Computed values

We ran BEEF-vdW on cubic Co2NiAl (Fm-3m) (+1.6% strain along the [111] axis, no transverse cell relaxation) and found that its density of states within about 0.2 eV of the Fermi level is 0.800 states/eV per atom, its mean Fermi velocity is 2.632 10⁵ m/s, its spin polarisation near the Fermi level is -40.36 %, its largest spin moment on one atom is 1.151 μB, its energy relative to the unstrained cell is 3.063 meV/atom and its uniaxial stress, positive in tension is 5.494 GPa.

When tetragonal Ag5Li3 (P4/mmm) (biaxial ε_∥ = +1%, (110) plane) is calculated with optB88-vdW, the density of states within about 0.2 eV of the Fermi level is 0.352 states/eV per atom.